First-principles data

Within DFT (LDA), Hf1 Ni2 Si2 Ti1 (space group R3m, no. 160) (remark: doubtful: it includes the strain energy of another functional's geometry) is found to have an enthalpy of formation of -0.85 eV/atom.
LiSiNO (space group Pmmn) was studied in MACE-MPA-0 (machine-learned potential), where its enthalpy of formation equals -1.66 eV/atom.
Within DFT-PBEsol, N3 Ta1 V2 (space group R32, no. 155) is found to have an enthalpy of formation of -1.33 eV/atom.
NbCoSi (space group P-62m) was studied in SevenNet-0 (machine-learned potential) (remark: doubtful: it relaxed to a cell whose proportions differ from the given one's by over 8%), where its enthalpy of formation equals -0.59 eV/atom.